First-principles data

KBS2 in C2/c, no. 15 by r2SCAN+rVV10 => shear modulus 15 GPa, Young's modulus 37 GPa
YMgPt4B4 in C2, no. 5 by DFT (r2SCAN) => shear modulus 53 GPa, Young's modulus 143 GPa